Mg₆Sn₂Ge (Immm)
functional: r²SCAN
linear pressure coefficient of Eg: -10.8 meV/GPa
theoretical hydrostatic deformation potential of the gap (dE_g/dlnV): 0.53 eV
theoretical V(∂Eg^dir/∂V): -0.06 eV
bulk modulus (K): 48.9 GPa

Cu3WO6 (Pa-3)
functional: r²SCAN
linear pressure coefficient of Eg: 8.1 meV/GPa
theoretical hydrostatic deformation potential of the gap (dE_g/dlnV): -1.06 eV
theoretical V(∂Eg^dir/∂V): -1.15 eV
d(log moment)/d(log volume): 0.41
bulk modulus (K): 131 GPa

ordered Mg₁.₅Zn₁.₅As₂ (Cm)
functional: r²SCAN
linear pressure coefficient of Eg: 50.8 meV/GPa
theoretical hydrostatic deformation potential of the gap (dE_g/dlnV): -2.88 eV
theoretical V(∂Eg^dir/∂V): -2.88 eV
bulk modulus (K): 56.8 GPa

β-thallium(I) tellurite
functional: r2SCAN+rVV10
linear pressure coefficient of Eg: -99.3 meV/GPa
theoretical hydrostatic deformation potential of the gap (dE_g/dlnV): 2.49 eV
theoretical V(∂Eg^dir/∂V): 2.83 eV
bulk modulus (K): 25.1 GPa

CuCoSnS₄ (Imma)
functional: r²SCAN
linear pressure coefficient of Eg: 0.1 meV/GPa
theoretical hydrostatic deformation potential of the gap (dE_g/dlnV): -0.01 eV
theoretical V(∂Eg^dir/∂V): -1.25 eV
bulk modulus (K): 95.8 GPa

C₁₀H₈N₆O₄Tl₂ (P2₁/c)
functional: r2SCAN+rVV10
linear pressure coefficient of Eg: -74.9 meV/GPa
theoretical hydrostatic deformation potential of the gap (dE_g/dlnV): 1.42 eV
theoretical V(∂Eg^dir/∂V): 1.42 eV
bulk modulus (K): 18.9 GPa

Ag₂VF₆ (P4₂/mnm)
functional: r2SCAN+U
linear pressure coefficient of Eg: -43.9 meV/GPa
theoretical hydrostatic deformation potential of the gap (dE_g/dlnV): 2.34 eV
theoretical V(∂Eg^dir/∂V): 2.43 eV
d(log moment)/d(log volume): -0.17
bulk modulus (K): 53.4 GPa

BaIn2Te2S2 (Cccm)
functional: r2SCAN+rVV10
linear pressure coefficient of Eg: -28.1 meV/GPa
theoretical hydrostatic deformation potential of the gap (dE_g/dlnV): 0.78 eV
theoretical V(∂Eg^dir/∂V): -0.77 eV
bulk modulus (K): 27.7 GPa

elpasolite Cs₂NaCeCl₆
functional: r2SCAN+U
linear pressure coefficient of Eg: -2.6 meV/GPa
theoretical hydrostatic deformation potential of the gap (dE_g/dlnV): 0.05 eV
theoretical V(∂Eg^dir/∂V): 0.05 eV
d(log moment)/d(log volume): 0.01
bulk modulus (K): 20.2 GPa

Cs₂Cd₃Te₄ (Ibam)
functional: r2SCAN+rVV10
linear pressure coefficient of Eg: 59.4 meV/GPa
theoretical hydrostatic deformation potential of the gap (dE_g/dlnV): -1.20 eV
theoretical V(∂Eg^dir/∂V): -1.20 eV
bulk modulus (K): 20.2 GPa

BaMn₃Ti₁₈O₃₈ (P1̄)
functional: r2SCAN+U
linear pressure coefficient of Eg: -14.9 meV/GPa
theoretical hydrostatic deformation potential of the gap (dE_g/dlnV): 2.62 eV
d(log moment)/d(log volume): 0.18
bulk modulus (K): 176 GPa

YGaS₃ (Ama2)
functional: r2SCAN+rVV10
linear pressure coefficient of Eg: -138 meV/GPa
theoretical hydrostatic deformation potential of the gap (dE_g/dlnV): 2.96 eV
theoretical V(∂Eg^dir/∂V): 2.96 eV
bulk modulus (K): 21.5 GPa

Cs3Mo2O6F3 (P63/mmc)
functional: r²SCAN
linear pressure coefficient of Eg: -7.1 meV/GPa
theoretical hydrostatic deformation potential of the gap (dE_g/dlnV): 0.17 eV
theoretical V(∂Eg^dir/∂V): 0.23 eV
bulk modulus (K): 24.4 GPa

Zr2N2Se (P-3m1)
functional: r²SCAN
linear pressure coefficient of Eg: 0.1 meV/GPa
theoretical hydrostatic deformation potential of the gap (dE_g/dlnV): -0.02 eV
theoretical V(∂Eg^dir/∂V): -0.97 eV
bulk modulus (K): 158 GPa

Co₃CrO₈ (C2/m)
functional: r2SCAN+U+rVV10
linear pressure coefficient of Eg: -7.7 meV/GPa
theoretical hydrostatic deformation potential of the gap (dE_g/dlnV): 0.37 eV
theoretical V(∂Eg^dir/∂V): 0.09 eV
d(log moment)/d(log volume): 0.17
bulk modulus (K): 47.8 GPa

ordered Ca₃BiAs₀.₅P₀.₅ (P2₁/c)
functional: r2SCAN+rVV10
linear pressure coefficient of Eg: 57.3 meV/GPa
theoretical hydrostatic deformation potential of the gap (dE_g/dlnV): -2.29 eV
theoretical V(∂Eg^dir/∂V): -2.29 eV
bulk modulus (K): 39.9 GPa

Ta₂VO₆ (P3̄1m)
functional: r2SCAN+U
linear pressure coefficient of Eg: -39.6 meV/GPa
theoretical hydrostatic deformation potential of the gap (dE_g/dlnV): 4.96 eV
theoretical V(∂Eg^dir/∂V): 5.02 eV
d(log moment)/d(log volume): 0.24
bulk modulus (K): 126 GPa

SrCuF₄ (I4₁/a)
functional: r²SCAN
linear pressure coefficient of Eg: 66.0 meV/GPa
theoretical hydrostatic deformation potential of the gap (dE_g/dlnV): -3.79 eV
theoretical V(∂Eg^dir/∂V): -3.71 eV
d(log moment)/d(log volume): -0.11
bulk modulus (K): 57.5 GPa

Ba2Sc2(B2O5)(BO3)2 (C2/c)
functional: r²SCAN
linear pressure coefficient of Eg: 7.5 meV/GPa
theoretical hydrostatic deformation potential of the gap (dE_g/dlnV): -0.73 eV
theoretical V(∂Eg^dir/∂V): -0.75 eV
bulk modulus (K): 97.0 GPa

C₁₆H₁₀AuN₆NaS₆ (P2₁/c)
functional: r2SCAN+rVV10
linear pressure coefficient of Eg: -62.9 meV/GPa
theoretical hydrostatic deformation potential of the gap (dE_g/dlnV): 0.78 eV
theoretical V(∂Eg^dir/∂V): 0.78 eV
bulk modulus (K): 12.4 GPa

SrB₂Se₄ (P2₁/c)
functional: r²SCAN
linear pressure coefficient of Eg: -43.4 meV/GPa
theoretical hydrostatic deformation potential of the gap (dE_g/dlnV): 1.72 eV
theoretical V(∂Eg^dir/∂V): 1.72 eV
bulk modulus (K): 39.6 GPa

Er2S3 (P21/m)
functional: r²SCAN
remark: 4f levels left out
linear pressure coefficient of Eg: -41.0 meV/GPa
theoretical hydrostatic deformation potential of the gap (dE_g/dlnV): 3.27 eV
theoretical V(∂Eg^dir/∂V): 3.27 eV
bulk modulus (K): 79.9 GPa

ZnTa₂(P₂O₇)₃ (P2₁/c)
functional: r²SCAN
linear pressure coefficient of Eg: -36.7 meV/GPa
theoretical hydrostatic deformation potential of the gap (dE_g/dlnV): 1.31 eV
theoretical V(∂Eg^dir/∂V): 1.64 eV
bulk modulus (K): 35.7 GPa

Ba2ZrF8 (Pnma)
functional: r²SCAN
linear pressure coefficient of Eg: 29.1 meV/GPa
theoretical hydrostatic deformation potential of the gap (dE_g/dlnV): -1.53 eV
theoretical V(∂Eg^dir/∂V): -1.51 eV
bulk modulus (K): 52.4 GPa

CsOH·3H₂O (P2₁/c)
functional: r2SCAN+rVV10
linear pressure coefficient of Eg: 232 meV/GPa
theoretical hydrostatic deformation potential of the gap (dE_g/dlnV): -4.75 eV
theoretical V(∂Eg^dir/∂V): -4.75 eV
bulk modulus (K): 20.5 GPa

SrMn(BO₃)₂ (R3̄)
functional: r2SCAN+U
linear pressure coefficient of Eg: 37.6 meV/GPa
theoretical hydrostatic deformation potential of the gap (dE_g/dlnV): -4.39 eV
theoretical V(∂Eg^dir/∂V): -4.64 eV
d(log moment)/d(log volume): 0.40
bulk modulus (K): 117 GPa

Na₂AsH (I4mm)
functional: r²SCAN
linear pressure coefficient of Eg: 106 meV/GPa
theoretical hydrostatic deformation potential of the gap (dE_g/dlnV): -2.22 eV
theoretical V(∂Eg^dir/∂V): -2.22 eV
bulk modulus (K): 21.0 GPa

YVF₅ (C2/c)
functional: r2SCAN+U
linear pressure coefficient of Eg: -18.7 meV/GPa
theoretical hydrostatic deformation potential of the gap (dE_g/dlnV): 1.74 eV
theoretical V(∂Eg^dir/∂V): 1.70 eV
d(log moment)/d(log volume): 0.06
bulk modulus (K): 93.3 GPa

Sr₄NiTaO₈ (Cmmm)
functional: r2SCAN+U
linear pressure coefficient of Eg: -0.4 meV/GPa
theoretical hydrostatic deformation potential of the gap (dE_g/dlnV): 0.05 eV
theoretical V(∂Eg^dir/∂V): 0.05 eV
d(log moment)/d(log volume): 1.16
bulk modulus (K): 128 GPa

VS (vanadium(II) sulfide) (P6₃/mmc)
functional: r²SCAN
linear pressure coefficient of Eg: -24.7 meV/GPa
theoretical hydrostatic deformation potential of the gap (dE_g/dlnV): 2.36 eV
theoretical V(∂Eg^dir/∂V): 2.14 eV
d(log moment)/d(log volume): 0.50
bulk modulus (K): 95.6 GPa

Ba2Ag(BO3)2 (C2/m)
functional: r²SCAN
linear pressure coefficient of Eg: 16.2 meV/GPa
theoretical hydrostatic deformation potential of the gap (dE_g/dlnV): -0.95 eV
theoretical V(∂Eg^dir/∂V): -0.75 eV
d(log moment)/d(log volume): -0.52
bulk modulus (K): 58.3 GPa

Ga6(BO3)5F3 (P63/m)
functional: r²SCAN
linear pressure coefficient of Eg: 60.2 meV/GPa
theoretical hydrostatic deformation potential of the gap (dE_g/dlnV): -9.15 eV
theoretical V(∂Eg^dir/∂V): -9.12 eV
bulk modulus (K): 152 GPa